- film of Pt (111) [Fm-3m] on TaSb2 (20-1) [C2/m]: r2SCAN+rVV10 work of separation per unit area 3.00 J/m², shortest nearest-neighbor distance across the interface 2.53 angstrom, contact potential difference 0.966 eV
- Pm-3m ZrRu(110) on I4/mcm Zr2Ni(110), fit 4: r2SCAN+rVV10 work of separation per unit area 3.86 J/m², shortest nearest-neighbor distance across the interface 2.66 angstrom, contact potential difference 0.792 eV
- film of Bi2O2Se (112) [I4/mmm] on BaO (100) [Fm-3m]: r2SCAN+rVV10 work of separation per unit area 0.786 J/m², shortest nearest-neighbor distance across the interface 2.14 angstrom, interfacial dipole shift 1.57 eV
- film of MoO2 (101) [P42/mnm] on Ru (0001) [P63/mmc], fit 3: r2SCAN+rVV10 work of separation per unit area 3.66 J/m², shortest nearest-neighbor distance across the interface 2.03 angstrom
- film of RbLuSe2 (11-20) [R-3m] on GaAs (110) [F-43m], fit 3: r2SCAN+rVV10 work of separation per unit area 0.550 J/m², shortest nearest-neighbor distance across the interface 2.51 angstrom, interfacial dipole shift -1.03 eV
- film of Cr3Si (100) [Pm-3n] on Ti4O5 (001) [I4/m]: r2SCAN+rVV10 work of separation per unit area 3.37 J/m², shortest nearest-neighbor distance across the interface 1.96 angstrom, contact potential difference 2.11 eV
- film of Mg (0001) [P63/mmc] on GeTe (100) [Fm-3m], fit 2: r2SCAN+rVV10 (remark: this method failed a lab check: work of separation) work of separation per unit area 0.843 J/m²
- Zn (0001)/B-type pentoxide-type Nb2O5 (100): r2SCAN+rVV10 (remark: this method failed a lab check: a work of adhesion's change between two substrates) interface separation energy 0.520 J/m², work of adhesion (lesser of the work of separation and twice the metal surface energy) 0.521 J/m², Young's contact angle 95.6 degrees
- Pnma Co2Si(001) on Fm-3m PbSe(110), fit 2: r2SCAN+rVV10 (remark: this method failed a lab check: work of separation) work of separation per unit area 1.87 J/m²
- film of BiOI (001) [P4/nmm] on PbClF (001) [P4/nmm]: r2SCAN+rVV10 work of separation per unit area 0.342 J/m², shortest nearest-neighbor distance across the interface 3.71 angstrom, interfacial dipole shift -0.265 eV
- I4/mcm KN3(112) on Fd-3m Ge(100), fit 2: r2SCAN+rVV10 work of separation per unit area 0.442 J/m², shortest nearest-neighbor distance across the interface 2.14 angstrom, interfacial dipole shift -2.44 eV
- film of Ba4As2O (001) [I4/mmm] on Sr3P4 (110) [Fdd2]: r2SCAN+rVV10 work of separation per unit area 0.749 J/m², shortest nearest-neighbor distance across the interface 2.39 angstrom, interfacial dipole shift -1.14 eV
- film of Cu (100) [Fm-3m] on Ti3AlC (100) [Pm-3m]: r2SCAN+rVV10 work of separation per unit area 3.06 J/m², shortest nearest-neighbor distance across the interface 1.99 angstrom, contact potential difference 0.104 eV
- CuPd (110)/fluorite-type SrF2 (111): r2SCAN+rVV10 (remark: this method failed a lab check: a work of adhesion's change between two substrates) interface separation energy 0.570 J/m², work of adhesion (lesser of the work of separation and twice the metal surface energy) 0.574 J/m², Young's contact angle 135 degrees
- film of Pd (100) [Fm-3m] on Fe2B (101) [I4/mcm]: r2SCAN+rVV10 work of separation per unit area 4.08 J/m², shortest nearest-neighbor distance across the interface 2.13 angstrom, contact potential difference 0.965 eV
- Pnnm OsAs2(101) on Pmn21 Te2SO7(010): r2SCAN+rVV10 work of separation per unit area 0.274 J/m², shortest nearest-neighbor distance across the interface 2.22 angstrom, interfacial dipole shift 0.364 eV
- film of CuGaS2 (101) [I-42d] on SnSe (100) [Pnma]: r2SCAN+rVV10 work of separation per unit area 0.385 J/m², shortest nearest-neighbor distance across the interface 2.40 angstrom, interfacial dipole shift 0.619 eV
- film of BaWO4 (101) [I41/a] on InNbO4 (010) [P2/c]: r2SCAN+rVV10 work of separation per unit area 0.707 J/m², shortest nearest-neighbor distance across the interface 2.22 angstrom, interfacial dipole shift -1.98 eV
- film of Th (100) [Fm-3m] on NiSi (001) [Pnma]: r2SCAN+rVV10 work of separation per unit area 3.81 J/m², shortest nearest-neighbor distance across the interface 2.82 angstrom, contact potential difference -1.09 eV
- film of B6O (01-12) [R-3m] on BiGaO3 (001) [Pcca]: r2SCAN+rVV10 work of separation per unit area 2.50 J/m², shortest nearest-neighbor distance across the interface 1.42 angstrom, interfacial dipole shift 0.310 eV
- Fd-3m PrMg2(111) on P6/mmm VB2(10-11): r2SCAN+rVV10 work of separation per unit area 2.66 J/m², shortest nearest-neighbor distance across the interface 2.35 angstrom, contact potential difference -1.47 eV
- P63/mmc Tl(0001) on P-3m1 Hf2N2S(0001): r2SCAN+rVV10 (remark: this method failed a lab check: work of separation) work of separation per unit area 0.722 J/m²
- film of NbN (100) [Fm-3m] on W (110) [Im-3m], fit 2: r2SCAN+rVV10 work of separation per unit area 3.62 J/m², shortest nearest-neighbor distance across the interface 2.16 angstrom, contact potential difference -1.91 eV
- film of MgSe2 (110) [Pa-3] on GaN (110) [F-43m], fit 2: r2SCAN+rVV10 work of separation per unit area 0.921 J/m², shortest nearest-neighbor distance across the interface 1.89 angstrom, interfacial dipole shift 0.538 eV